Calculated properties

Hf3Ti2In [Cmmm, no. 65]
functional: r2SCAN
slope of ln(magnetic moment) vs. ln(volume): 1.83
bulk modulus B: 104 GPa

RbNaRuO3 [C2/c, no. 15]
functional: r2SCAN
first-neighbor distance r(Ru–O): 1.85 Å
first-neighbor distance r(Na–O): 2.30 Å
first-neighbor distance r(Rb–O): 2.88 Å

Pt5Ag7 [Pm, no. 6]
functional: r2SCAN
partial DOS of Pt 5d states at EF per eV and Pt atom: 0.63
partial DOS of Ag 4d states at EF per eV and Ag atom: 0.050

NiNb2Te2O10 [P-1, no. 2]
functional: HSE06
calculated Eg (direct): 4.15 eV
calculated Eg^SOC: 4.03 eV

BaRu3Sn6 [Cmcm, no. 63]
functional: r2SCAN
ρ × λ (worst axis): 316 ×10⁻¹⁶ Ω m²

Ba2CoNbO6 [I4/mmm, no. 139]
functional: r²SCAN+U shifted to the HSE06 gap
refractive index in the long-wavelength limit: 2.30
high-frequency dielectric constant: 5.30
n at 589 nm: 2.46
zero-frequency electronic birefringence Δn(0): 0.167
refractive-index anisotropy at 589 nm: 0.298
direct absorption onset at α = 1 μm⁻¹: 2.66 eV

LiCeMg2Ge2 [P-3m1, no. 164]
functional: HSE06
calculated energy band gap: 0.00 eV

Rb2MnZr3S8 [R3m]
functional: HSE06
calculated energy band gap: 1.60 eV

PbSnBrCl3 [Cmcm]
functional: r²SCAN+rVV10
mean atomic volume: 34.7 Å3/atom

Rb2PdIBr3 [Amm2, no. 38]
functional: r²SCAN with spin–orbit coupling
valence-band spin splitting: 0.00 meV
conduction band spin-splitting energy: 0.00 meV

LaMgCoGa2 [P4/mmm]
functional: r2SCAN
calculated energy band gap: 0.00 eV

Au3Zn8 [C2/m, no. 12]
functional: r2SCAN
ΔHf: -0.15 eV per atom